DFT results

Ag4Al3 (R-3m) was studied in SCAN+rVV10, where its density of electronic states g(E) within roughly 0.2 eV on either side of the Fermi level equals 0.249 states/eV per atom.
a (110)-oriented Fe2CoNi surface (Pmmm) (6.1 Å film) was studied in DFT-PBEsol, where its density of electronic states g(E) within roughly 0.2 eV on either side of the Fermi level equals 1.127 states/eV per atom, its spin polarization around the Fermi energy equals -63.65 % and its maximum local spin moment equals 2.703 μ_B.
Within DFT-r2SCAN, a (100)-oriented Ni6SbTe2 surface (I4mm) (5.6 Å film) is found to have a density of electronic states g(E) within roughly 0.2 eV on either side of the Fermi level of 0.890 states/eV per atom.
Within DFT-PBEsol, Ti3CoPd2 (P4/mmm) is found to have a density of electronic states g(E) within roughly 0.2 eV on either side of the Fermi level of 1.318 states/eV per atom, a spin polarization around the Fermi energy of 3.14 % and a maximum local spin moment of 0.298 μ_B.